{"formula": "Sc3SiB6", "sg": "Pmma, #51", "xc": "r²SCAN", "formation energy [eV per atom]": -0.8}
{"formula": "TlBO3", "sg": "R-3c, #167", "xc": "r2SCAN+rVV10", "formation energy [eV per atom]": -1.8}
{"formula": "LiSc2PSe2", "sg": "P-3m1", "xc": "r2SCAN+rVV10", "formation energy [eV per atom]": -1.8}
{"formula": "KScPt3", "sg": "P4mm, #99", "xc": "r2SCAN+rVV10", "formation energy [eV per atom]": -0.8}